DFT results

With RPBE on rescaled r2SCAN geometries, we obtain for one nitrogen atom introduced into the amorphous W4N structure (in one cell, at the highest saddle of the easiest endless path, with nearby atoms W 1.97, W 1.98, W 2.11, W 2.12 Å away, without zero-point energy) (remark: not checked against measurements; exchange with the host's own atoms wasn't searched, and may be easier; for H in metallic glasses such barriers are mostly above the measured ones; a learned potential made the glass) an activation energy of permeation (per atom, from N2 gas) of 1.06 eV and an activation energy of diffusion of 2.07 eV. Calculations on one argon atom introduced into the amorphous Ta4N5 structure (in one cell, at the highest saddle of the easiest endless path, with nearby atoms Ta 2.48, Ta 2.49, N 2.59, Ta 2.62, N 2.65, N 2.71 Å away, without zero-point energy) with RPBE on rescaled r2SCAN geometries (remark: not checked against measurements; for H in metallic glasses such barriers are mostly above the measured ones; a learned potential made the glass) yield an activation energy of permeation (per atom, from Ar gas) of 7.30 eV and an activation energy of diffusion of 3.47 eV. Calculations on one oxygen atom introduced into the amorphous WSi2 structure (single supercell, highest saddle of the minimax percolating path, d(Si) = 1.71, 1.97 Å, d(W) = 2.24 Å, ZPE-uncorrected) with PBEsol on rescaled r2SCAN geometries (remark: not checked against measurements; the glass itself settled at a saddle, which makes this unsure; for H in metallic glasses such barriers are mostly above the measured ones; a learned potential made the glass) yield an activation energy of permeation (per atom, from triplet O2 gas) of -0.65 eV. With PBEsol on rescaled r2SCAN geometries, we obtain for an extra He atom in amorphous TiN (in one cell, at the highest saddle of the easiest endless path, with nearby atoms N 1.96, N 2.01, N 2.13, Ti 2.14, Ti 2.16, Ti 2.17 Å away, without zero-point energy) (remark: not checked against measurements; for H in metallic glasses such barriers are mostly above the measured ones; a learned potential made the glass) an activation energy of permeation (per atom, from He gas) of 2.67 eV and an activation energy of diffusion of 2.09 eV.